Calculated properties

| Compound | Symmetry | Functional | abs. cross section per particle volume (small sphere in water, 400–700 nm) [μm²/μm³] | abs. cross section per particle volume (small sphere in water, 700–1350 nm) [μm²/μm³] |
|---|---|---|---|---|
| BiCoInLa4 | Cmcm | r²SCAN | 17 | 7.0 |
| La3RhNTe | P21/m | r2SCAN+rVV10 | 10 | 4.9 |
| RuZn2Zr3 | P-3m1 | r²SCAN | 14 | 3.7 |
| CaMg2Rh2 | P4/mbm | r²SCAN | 21 | 6.5 |
| In2Sr3 | C2/c | r²SCAN | 33 | 6.5 |
| Au3Ba6N2 | I4/mmm | r²SCAN | 26 | 16 |
| Sc2Rh4Pd2B | I4/mmm | r²SCAN | 10 | 5.6 |
| Sc3RuPt2 | P4/mmm | r²SCAN | 21 | 4.9 |
| As2Nb2Sr | I4/mmm | r²SCAN | 13 | 7.6 |
| B4Ru4Sc | I4_1/acd | r²SCAN | 11 | 3.3 |
| AlIrPdTi | I-4m2 | r²SCAN | 9.6 | 3.4 |
| Nb3Ru | P4/mmm | r²SCAN | 10 | 2.8 |